Computed values

## tetragonal AlIr2NbSr (I-4m2), neutral Al-on-Nb antisite defect, supercell size: 25 atoms
PBEsol results
near-Fermi-level density of states (DOS, window half-width ≈ 0.4 eV): 0.664 states/eV per atom

## orthorhombic Cd5ZnHg6Se4Te8 (Fmm2)
PET-MAD-S 1.6 (machine-learned potential) results
formation energy: -0.4 eV atom⁻¹